Calculated properties

compound; system; functional; remark; result
the gas-phase dissociation TeO2Cl⁻ → TeO2 + Cl⁻; -; ωB97M-V//ωB97X-D3(BJ); not checked against measurements; energy of dissociation at 0 K 2.14 eV
sp²-hybridized amorphous BN; one Ar atom, min.-energy site, 1 cell, d(center–nearest atom) = 3.15 Å in pristine glass, min. contact d(Ar···B) = 3.16 Å; r2SCAN+rVV10; "not checked against measurements; the glass is a bond-switching model"; "binding energy of the dissolved species in the host (free gas as zero, negative if bound) -0.28 eV; ZPE correction to E_sol 0.01 eV"
an isolated pair of neutral Ag atoms; lowest electronic state found, spin-unrestricted; scalar-relativistic r2SCAN; -; "number of spin-up minus spin-down electrons with the atoms 0.8 Å apart 0.00; number of spin-up minus spin-down electrons with the atoms 0.9 Å apart 0.00; number of spin-up minus spin-down electrons with the atoms 1 Å apart 4; number of spin-up minus spin-down electrons with the atoms 1.1 Å apart 2; number of spin-up minus spin-down electrons with the atoms 1.2 Å apart 2; number of spin-up minus spin-down electrons with the atoms 1.3 Å apart 0.00"
InF3 (01-12); ligand transfer F* + GeCl4 → Cl* + GeFCl3, which hands Cl to a top In atom (originally bonded to 6 F), 1.17 nm² surface cell; ωB97M-V//r2SCAN+rVV10; not checked against measurements; "ΔE_ads before reaction (negative if bound) -0.47 eV; ΔE (separated reactants → separated products) -0.23 eV; energy of the adsorbed product state with respect to the separated reactants -0.61 eV; product desorption energy 0.37 eV"
OH-terminated amorphous SiO2 (4.1 OH nm⁻²); Mo(C6H6)2 adsorbed, 1.45 nm² supercell; rev-vdW-DF2//r2SCAN+rVV10; "not checked against measurements; a structure isn't fully relaxed; one patch of a glass that a learned potential made; the slab has a lower form"; energy change on adsorption of the intact molecule (negative if bound) -0.94 eV
reaction of the HF2⁻ anion with GeH(SiH3)F–SiH3 (model compound for SiGe) that cleaves the Ge–Si linkage in water; 3 extra explicit H2O, [etchant] = 1 M, associative pathway; ωB97M-V/C-PCM//B3LYP-D4; "this method missed its lab check; the change with temperature is unreliable; rough, as its top isn't a saddle; ωB97M-V's barriers for Ge and SiGe are far above those from measured etch rates"; log₁₀(k_TST/s⁻¹) per bond (80 °C, [etchant] = 1 M) -9.8
oxidation of the Si-Si linkage in Si(OH)3-SiH3 (a molecular model of silicon) in aqueous media with Br2 as the oxidant; +3 explicit H2O, 1 M etchant, 1-step oxidation; B3LYP-D4/C-PCM; this method missed its lab check; Gibbs energy change at 25 °C on going from the structure at the foot of the ωB97M-V barrier to the one at its top 60.0 kJ/mol
reaction Ti(CH3)Cl3(g) + 4 SiH2I2(g) → TiSi2(s) + 3/2 SiCl2(g) + 1/2 SiI2(g) + CH4(g) + 7 HI(g); -; RPBE//rev-vdW-DF2; this method missed its lab check, putting depositions too far uphill; "ΔEel for the reaction 6.02 eV; ΔrG at 200 °C, pi = 1 bar for every gas 2.82 eV; ΔrG at 300 °C, pi = 1 bar for every gas 2.22 eV; ΔrG at 400 °C, pi = 1 bar for every gas 1.62 eV"
oxygen interstitial defect in a-Ga-Zn-O, Ga/Zn = 5/1; at a site where it rests at charge 0 as a peroxide ion, with O bonded to Ga at 1.90 Å, and O bonded to Ga at 1.92 Å, Ga at 2.01 Å; hybrid DFT (HSE06); "a learned potential made the glass; not checked against measurements, and a related check on crystals missed; a single hole may be bound too weakly; one site in one model"; defect correlation energy U_eff -0.78 eV
SiH3CH3 surface species on a NbSi2(10-12) slab with silicon termination; -; rev-vdW-DF2; -; "d_min(Si_ads-Si_surf) 2.67 angstrom; shortest adsorbate-to-substrate Si–Nb bond distance 2.77 angstrom; shortest adsorbate-to-substrate H–Nb bond distance 1.91 angstrom; d_C–H of the adsorbed species 1.10 angstrom; d_C–Si of the adsorbed species 1.89 angstrom; largest Si-H bond length inside the adsorbate 1.70 angstrom"
the gas-phase reaction LaCp2(CF3) → LaCp2 + CF3; -; CCSD(T)//PBE0-D3(BJ); "not checked against measurements; a large T1 diagnostic"; bond dissociation enthalpy (BDE) at 298 K 347.5 kJ/mol
SiH3SiH2* → SiH3* + SiH2* step on ruthenium/silicon-terminated CsCl-type RuSi(110); -; RPBE//rev-vdW-DF2; "not checked against measurements; a bond is so stretched that an adsorbate may be little more than its pieces"; reaction energy for separately adsorbed reactants and products 0.21 eV